[HSE06-D3(BJ)//r²SCAN+rVV10 with a ωB97M-V cluster correction] Si0.5Ge0.5(100)-(2×1) with one Cl per dimer atom, etch step Cl2(g) → Cl (held as an anion, near the surface but with no covalent bond to it) + Cl (on the site's own Si and its neighbour Ge), with the surface's Si-Ge parted (the first reaction of Cl2 near the Si-Ge back bond of (*Ge)(*GeCl)(*Si)SiCl), 1.22 nm^2 surface supercell (remark: not checked against measurements; one random arrangement of the alloy): reactant adsorption energy before reaction (negative means binding) = -0.18 eV, reaction energy from the separated reactants to the product = 0.21 eV